First-principles data

Q: What does HSE06 on r2SCAN geometries give for an O atom (bonded to 1 In, 1 Ga and 1 Zn at 1.83 to 2.06 Å) in amorphous InGaZnO₄ (a-InGaZnO₄) (pristine, quenched model 6) (remark: such values missed their lab check; a learned potential made the glass; the sign means little, as η is near 1)?
A: The ¹⁷O C_Q is 5.78 MHz.